crystal	space group	case	lab value	functional	result
BaIn5	P6/mmm	-	-	PBEsol	E_form -0.29 eV atom⁻¹
Ag2Zn3	R-3m	-	-	HISS	computed E_gap 0.00 eV
Zr3TaNi2	Fmm2	-	-	HSE06	computed E_gap 0.00 eV
NbRh5	Cmmm	(001) biaxial strain, ε = +1.2%	-	LDA	density of states within about 0.2 eV of the Fermi energy 0.873 states/eV per atom
Ga4Al2N4SbP	Cm	-	-	PET-OMat-S (machine-learned potential)	E_form -0.33 eV atom⁻¹
coesite (silicon(IV) oxide)	-	(010) biaxial strain, ε = -0.5%	unstrained SiO2 (phase not stated): static permittivity 3.9	PBEsol	static dielectric constant ε0 5.4
WMoO6	R3m	-	-	HSE06	computed E_gap 3.45 eV
barium metatantalate	P-31m	(0001) biaxial strain, ε = +1.6%	unstrained BaTa2O6 (tetragonal, P4/mbm): band gap 3.8 eV	LDA	computed lowest direct bandgap 4.018 eV